α-cristobalite SiO2(101) with 4.9 ≡Si-OH per nm² (one OH per surface Si bearing it), etch step (*O)3SiF + HF(g) + HF(g) → (*O)2SiF2 + *OH + HF(g) (HF breaking the Si-O back bond, with a second HF as the proton's relay), surface area of 1.63 nm² per cell by ωB97M-V//r2SCAN+rVV10 with a CCSD(T) cluster correction (remark: r2SCAN+rVV10 missed its lab check on barriers) -> forward activation barrier starting from the adsorbed reactant 1.67 eV, energy of the transition state relative to the isolated reactants 0.55 eV, reverse barrier height referenced to the adsorbed products 0.72 eV